Simulation summary

According to r²SCAN+rVV10, the (30-34) surface of Li2Ca6NiCu3As6 [P-62m] (no spin) has a surface energy γ of 1.1 J m⁻². At the r2SCAN meta-GGA level, monoclinic Ni10 Si1 V3 (001) [C2/m] shows a surface energy γ of 2.0 J m⁻². At the r²SCAN+rVV10 level, the (11-21) surface of W5N6 [P63/mcm] shows a surface energy γ of 3.1 J m⁻². At the r2SCAN meta-GGA level, cubic potassium tantalum oxide (211) shows a surface energy γ of 1.1 J m⁻².